DFT results

the reaction of SiF4 with HCOOH to form SiF3OCHO and HF in the gas phase was studied in CCSD(T)//ωB97X-D3(BJ) (remark: the same calculation in ωB97M-V missed its lab check on activation energies), where its ΔH‡(298 K) relative to separated reactants on the singlet surface equals 56.6 kJ mol⁻¹.
W-doped nonpolar orthorhombic HfO2 (Pbcn) with 12.5% W and 6.25% compensating vacancies, both as fractions of the cation sites (0 GPa, Hf26W4O64 quasirandom supercell, single configuration) was studied in r2SCAN+rVV10, where its Bader charge of W (average) equals 3.12 e, its Bader charge of Hf (average) equals 2.73 e and its Bader charge of O (average) equals -1.30 e.
gaseous Ga(acac)2 (name: bis(acetylacetonato)gallium) was studied in r2SCAN-D4//ωB97X-D3(BJ) (remark: not checked against measurements), where its ionization energy without geometry relaxation equals 5.03 eV, its adiabatic ionization potential equals 4.72 eV, its vertical electron affinity EA_v equals 0.62 eV, its adiabatic electron affinity (anion optimises to a rearranged structure) equals 1.58 eV and its anion VDE (rearranged anion structure) equals 3.38 eV.
the elementary step Ti(CH3)2Cl2(ads) + H(ads) → Ti(CH3)Cl2(ads) + CH4(ads) on the Al-terminated (110) surface of Al3Ti was studied in optB88-vdW//rev-vdW-DF2 (remark: the same calculation in rev-vdW-DF2 missed its lab check), where its E_a relative to separately adsorbed reactants equals 0.96 eV.
Within ωB97M-V//ωB97X-D3(BJ), gaseous Cu(PF3) (name: (trifluorophosphine)copper) is found to have a Cu 4s weight in the excess-electron MO of the relaxed anion of 72 %, a P 3p weight in the excess-electron MO of the relaxed anion of 13 %, a F 2p weight in the excess-electron MO of the relaxed anion of 5 %, a P 3s weight in the excess-electron MO of the relaxed anion of 4 %, a fraction of the excess-electron orbital not spanned by the occupied free-atom shells at the anion equilibrium geometry of 5 % and a r.m.s. radius of the attached electron's orbital in the geometry-optimised anion of 2.2 Å.
An O atom (bonded to 2 In and 1 Ga; 3.98 Å from the defect) at interstitial H (charge +1; as a hydroxyl; nearest metals Ga at 2.4 Å, In at 2.5 Å, Ga at 2.6 Å, In at 2.7 Å and Ga at 2.8 Å) in amorphous InGaO_x (In/Ga = 1/2) was studied in LAK on r2SCAN geometries (remark: such values missed their lab check; a learned potential made the glass), where its electric quadrupole coupling constant C_Q of the O-17 nucleus equals 5.09 MHz.
Within PBEsol ΔSCF on r2SCAN+rVV10 geometries, a surface Al atom (bonded to 3 O, and to N of the adsorbate; 0.5 Å above the adsorbate-free surface's top heavy atom) beside the adsorbed product of the step Hf(NEtMe)4 → Hf(NEtMe)3* + NEtMe* on pristine α-Al2O3(0001) (adsorption density 0.73 nm⁻²) (remark: its lab check passed, but had no case like this; the product may have lower forms) is found to have an Al 2p3/2 binding energy shift relative to the substrate peak of -1.45 eV.
Within ωB97X-D3(BJ), gaseous N2O (name: nitrous oxide) is found to have a harmonic wave number ν̃ of vibration 1 of 4 in order of increasing energy of 636 cm^-1, a harmonic wave number ν̃ of vibration 2 of 4 in order of increasing energy of 636 cm^-1, a harmonic wave number ν̃ of vibration 3 of 4 in order of increasing energy of 1363 cm^-1 and a harmonic wave number ν̃ of vibration 4 of 4 in order of increasing energy of 2406 cm^-1.
Within r2SCAN+rVV10, the antipolar Pbca phase of ZrO2 with 6.25% Ti substitution on the cation sublattice (in-plane lattice fixed to the polar phase's (001) plane at +3% biaxial strain, most stable orientation of this phase, one Zr30Ti2O64 special quasirandom structure) is found to have a Bader charge of Ti (average) of 2.34 e, a Bader charge of Zr (average) of 2.69 e and a Bader charge of O (average) of -1.33 e.
Within r2SCAN + T-matrix and Boltzmann transport, a Te substitutional on C (Te(C)) in beta-silicon carbide (+2 charge state, 1 × 10²⁰ defects per cm³, excluding phonon scattering by free carriers) (remark: this method missed its lab check on dopants that give free carriers; the defect's scattering is probably a little low; may not be converged in the phonon mesh) is found to have a lattice contribution to thermal conductivity at 300 K including boundary scattering with L_b = 20 nm of 28.2 W/mK, a lattice contribution to thermal conductivity at 300 K including boundary scattering with L_b = 100 nm of 58.4 W/mK and a lattice contribution to thermal conductivity at 300 K including boundary scattering with L_b = 1000 nm of 89.6 W/mK.
The reaction C2F3O2* + H2 → CF3COOH + H* at a full inhibitor layer of CF3COOH (bound by CF3COOH + OH* → C2O2F3* + H2O; 0.7 per nm²) on SiOCH, modeled as methylated amorphous SiO2 with 2.8 Si-CH3 and 1.4 OH per nm² (1.45 nm² periodic slab, gas held at 10 Pa) was studied in transition-state theory on optB88-vdW//r2SCAN+rVV10 (remark: r2SCAN+rVV10 missed its lab check on layers' densities and losses; one patch of a glass that a learned potential made; the slab may have a lower form), where its Arrhenius activation energy of the surface reaction starting from the adsorbed state at 250 °C equals 1.87 eV, its log10 k_fwd (k_fwd in s⁻¹, adsorbed reactant) at 250 °C equals -9.0, its lg(k_rev/s⁻¹), T = 250 °C equals 2.3 and its log10 of the reaction probability per surface collision at 250 °C equals -20.5.
Within r2SCAN+rVV10, Cl-substituted hydroxylated β-Ga2O3(010) (0.7 OH/nm² replaced, out of 5.8 terminal and 5.8 bridging OH/nm²) (lateral cell area of 1.37 nm²) (remark: from a provisional projection) is found to have a mean ICOHP per Cl–Ga bond, added Cl with 1 Ga neighbours of -6.03 eV and a mean ICOBI per Cl–Ga bond, added Cl with 1 Ga neighbors of 0.74.